First-principles data

formula  symmetry  case  method  remark  result
AlBP₂  Pmn2₁  neutral missing Al atom, periodic cell with 32 atoms  GGA-PBEsol  -  calculated HOMO-LUMO gap 0.000 eV
Cs8SeCl5Br2  C2/m  close pair  r2SCAN+D3(BJ)-ATM  doubtful: it includes the strain energy of another functional's geometry  E_int of the pair (< 0 for attraction) -0.044 eV
Ba₂Sr₂Ca₃  R-3m  La-for-Ca substitution (next to 3 Ba, 1 Ca and 4 Sr), 1/12 substitution  r2SCAN+D3(BJ)-ATM  -  substitutional energy 0.5 eV
Ni₂B  I4/mcm  -  TPSS  -  electronic DOS in a window of about ±0.4 eV centered on the Fermi energy 0.632 states/eV per atom
BaCo2Ge2  I4/mmm  (100) surface, 9.9 Å film  LDA  -  work function Φ 4.0 eV
YHOS  P2₁/m  (010) surface plane, film 9.7 angstroms in thickness  GGA-PBEsol  -  electron affinity 2.2 eV
Co₂Pt₅Ni₅  C2/m  Ga-for-Pt substitution (next to 8 Ni and 4 Pt), 1/15 substitution  HSEsol  doubtful: the cells may be in different spin or electronic states, so their differences needn't come from the stated change  electronic DOS in a window of about ±0.4 eV centered on the Fermi energy 0.304 states/eV per atom; spin polarization around the Fermi energy -27.57 %; net spin magnetization integrated over the cell 31.56 Bohr magnetons
Co₂AgCu  Cm  neutral Co-on-Cu antisite defect, vs. pure elements, 36 atoms/cell  r²SCAN  -  E_f 0.2 eV
LaCu3  P63/mmc  -  r²SCAN  -  E_f -0.1 eV per atom
HfTi₂B₄  Immm  Nb-for-Ti substitution, 1/10 substitution  r²SCAN  -  substitutional energy 0.0 eV
Zr₂TiPt₂NiGe₃  Imm2  -  HSE  -  E_mix (ref. Ti₃Pt₂NiGe₃ and Zr₃Pt₂NiGe₃, both Imm2) 16.26 meV atom⁻¹
Fr₂NaAsBr₆  Fm-3m  -  GGA-PBEsol  without LO-TO splitting  highest phonon wavenumber at q = 0 (without LO–TO splitting) 186 1/cm
Cs3KSc4Te8  Imm2  -  PET-OMat-S (machine-learned potential)  -  speed of sound (shear waves, polycrystal) 1.866 km/s; Debye temperature from elastic constants 187.3 K
HfZr₂TaSe₈  P2/m  Sb-for-Se substitution (site 3 of 4), 1/16 substitution  r2SCAN+rVV10  doubtful  substitutional energy 1.8 eV
K₂PbHfSe₄  P2/m  neutral missing K atom (site 1 of 2), vs. pure elements, 32 atoms/cell  LDA  doubtful: it includes the strain energy of another functional's geometry  E_f 2.7 eV
Sr4CaCdPNBi2  P4mm  -  BEEF-vdW  -  E_f -0.8 eV per atom
FrRbK₂Cl₄  P2/m  -  M06-SX  -  atomic volume 36 Å³ per atom
LaScPd2Ga2  P-3m1  (10-10) surface, 3.8 Å film  BLYP  -  work function Φ 3.8 eV
LaAuSi  P-6m2  K-for-La substitution, 1/8 substitution  vdW-DF-cx  doubtful: it includes the strain energy of another functional's geometry  substitutional energy 2.5 eV
YZnPS  -  ultrathin sheet  GGA-PBEsol  -  ionization potential (IP) 6.2 eV
Li₂SnS₂Se  Cmc2₁  -  GGA-PBEsol  -  electron effective mass 0.41 m0
YCu2Si2  I4/mmm  -  GGA-PBEsol  -  E_f -0.7 eV per atom
NbMo₇  P4/mmm  W-for-Nb substitution, 1/4 substitution  r²SCAN  -  lattice constant a 4.473 angstrom; lattice parameter c 6.329 angstrom; mean dopant–neighbour distance over the 8 closest atoms 2.731 angstrom; relative change in mean atomic volume -0.292 %
Pt₇Ni  Fm-3m  neutral O in an interstitial position, periodic cell with 32 atoms  TM  doubtful  net spin magnetization integrated over the cell 6.585 Bohr magnetons
Nb₂PdSi₂  P4/mbm  Hf-for-Nb substitution, 1/12 substitution  GGA-PBEsol  -  electronic DOS in a window of about ±0.4 eV centered on the Fermi energy 0.526 states/eV per atom
TiS₃  Cmcm  ultrathin sheet, 3 layers thick  HSE06+D3  -  cleavage energy 0.3 J m-2
TiCoNiZn  F-43m  (110) surface plane, film 10.2 angstroms in thickness  HISS  -  electronic DOS in a window of about ±0.2 eV centered on the Fermi energy 0.410 states/eV per atom
Ti₆AlCdP  P-62c  -  PET-OMat-S (machine-learned potential)  -  incompressibility 113 GPa
Ge₂ZrF₈  C2/m  Cl-for-F substitution (site 3 of 3), 1/32 substitution  r²SCAN  doubtful: it includes the strain energy of another functional's geometry  substitutional energy 2.0 eV
Sr₃Sn₂O₇  Cmcm  -  r2SCAN+D3(BJ)  -  E_f -2.6 eV per atom
La₂AsSb  P4/mmm  (110) surface plane, film 9.4 angstroms in thickness  HSE  doubtful: it includes the strain energy of another functional's geometry  surface energy γ 0.5 J m-2
ThCr2Si2-type BaRu₂As₂  -  (101) surface plane, film 11.8 angstroms in thickness  r²SCAN  -  electronic DOS in a window of about ±0.2 eV centered on the Fermi energy 0.562 states/eV per atom